{"formula": "HfZrSe4", "sg": "C2/m, #12", "xc": "HSE06", "theoretical energy band gap [eV]": 1.05}
{"formula": "PbCd5Te2S4", "sg": "P1, #1", "xc": "r²SCAN", "aggregate compressional wave velocity VP [km s⁻¹]": 3.163, "polycrystalline transverse sound velocity [km s⁻¹]": 1.364, "ΘD (elastic) [K]": 148.3}
{"formula": "LiLuNiSn", "sg": "F-43m, #216", "case": "biaxially strained by -1% in the (001) plane", "xc": "PBEsol", "E(ε) − E(0) [meV per atom]": 2.057, "mean in-plane stress σ∥ (positive = tensile) [GPa]": -1.891}
{"formula": "Ca3Sc2O6", "sg": "I4/mmm, #139", "case": "lattice fixed to that of Ca3Al2O6", "xc": "r²SCAN+D3(BJ)", "remark": "without LO-TO splitting", "highest Γ-point phonon frequency [1/cm]": 854}
{"formula": "HfTi2GeO8", "sg": "Imm2, #44", "xc": "r²SCAN", "theoretical energy band gap [eV]": 2.02}
{"formula": "Ti4Ni4In2BiSb", "sg": "I-4, #82", "case": "(001) plane strained biaxially by -1.5%, remaining dimensions unchanged", "xc": "HSEsol", "theoretical energy band gap [eV]": 0.58}
{"formula": "MgZnO2", "sg": "P-4m2, #115", "case": "biaxially strained by +2% in the (001) plane", "xc": "WC", "theoretical energy band gap [eV]": 1.69, "experiment": "Mg0.5Zn0.5O (alloy): band gap = 4.5 eV (film, metastable solid solution)"}
{"formula": "In3Al2As5", "sg": "R3m, #160", "case": "uniaxially strained by +1.5% along [0001]", "xc": "r²SCAN", "lowest zone-center optical phonon frequency (negative if imaginary) [1/cm]": 35.61}